DFT results

Formula	Space group	Case	measured	Method	Result
Mn2RuAl3	P4/mmm, #123	-	-	r²SCAN	a 3.053 Å; unit-cell edge length c 8.731 Å; D_calc 5.956 g/cc; average distance from each atom to its closest neighbor 2.574 Å; average distance from Al to its 8 nearest neighbors 2.604 Å
AuSn2Sb	R-3m, #166	-	-	GGA-PBEsol	a 4.192 Å; unit-cell edge length c 19.79 Å; D_calc 9.197 g/cc; average distance from each atom to its closest neighbor 2.879 Å
Y2MnZnC	P4/mmm, #123	-	-	GGA-PBEsol	a 4.899 Å; unit-cell edge length c 3.698 Å; D_calc 5.804 g/cc; average distance from each atom to its closest neighbor 2.333 Å; average distance from Mn to its 2 nearest neighbors 1.849 Å
Ga2S2Te	Cc	+3% uniaxial strain along [100]	-	HSE	a 11.98 Å; cell parameter along the b axis 7.050 Å; unit-cell edge length c 7.519 Å; D_calc 4.087 g/cc; average distance from each atom to its closest neighbor 2.323 Å; minimum first-shell distance around S 2.219 Å
Sr2ZnPAs	P21/m, #11	-	-	HSE	a 7.525 Å; cell parameter along the b axis 4.227 Å; unit-cell edge length c 9.242 Å; D_calc 4.097 g/cc; average distance from each atom to its closest neighbor 2.598 Å; β angle of the conventional unit cell 107.2 °
monoclinic gallia	-	-	a = 4.982, c = 13.433 Å (298 K, on the paper's own axes), density = 5.88 g/cm³ (beta)	r²SCAN	a 12.26 Å; cell parameter along the b axis 3.039 Å; unit-cell edge length c 5.808 Å; D_calc 5.926 g/cc; average distance from each atom to its closest neighbor 1.862 Å; β angle of the conventional unit cell 103.8 °
MgAu2Sn	Pm, #6	-	-	r²SCAN	a 3.522 Å; cell parameter along the b axis 4.288 Å; unit-cell edge length c 5.562 Å; D_calc 11.05 g/cc; average distance from each atom to its closest neighbor 2.783 Å; β angle of the conventional unit cell 106.1 °
Hf2S3Te	Pm, #6	-	-	r2SCAN+D3(BJ)	a 6.303 Å; cell parameter along the b axis 3.711 Å; unit-cell edge length c 6.414 Å; D_calc 6.428 g/cc; average distance from each atom to its closest neighbor 2.591 Å; β angle of the conventional unit cell 90.71 °